First-principles data

the In₃₂AsP₃₁ (211) surface in P4̄3m was studied in r2SCAN+rVV10, where its surface energy equals 1.07 J/m2.

Mn₂TeO₆ in P4₂/mnm was studied in HSE, where its calculated band gap equals 2.77 eV.

MgScAlO₄ in P2/m was studied in HSE, where its calculated least direct gap equals 5.97 eV.

Cu₆Zn₃Sn₃Se₄S₈ in Cm was studied in r²SCAN, where its electronic permittivity by r2SCAN equals 10.84.

Within HSE06+D3, BiSb₁₅Br₄₈ in Cm is found to have a volume of 31.9 Å³/atom.

the GdCo₂Ni₂B (111) surface in Cmm2 was studied in RPBE (remark: on the Gd side of (111), next to B, Co, Gd and Ni), where its energy of N2's fragments side by side in RPBE equals -0.96 eV.

ZrMnPt₆ in P4/mmm was studied in r²SCAN, where its energy of formation equals -0.83 eV/atom.

Within r2SCAN+rVV10, La₂NiS in R3̄m is found to have a net moment of 0.00 μB/atom.

Within r²SCAN, the HfCrCo (101) surface in Amm2 is found to have a surface energy of 2.46 J/m2.

HgRu15C64O64 in C2/m was studied in r2SCAN+rVV10, where its energy of formation equals -0.67 eV/atom.

Tb₂Sc₃Si₄ in P2₁/c was studied in r²SCAN, where its bulk modulus equals 94 GPa.

the Hf₂Ti₂N₃ (311̄) surface in C2/m was studied in r²SCAN, where its adsorption energy of whole H2O in r2SCAN equals -0.81 eV.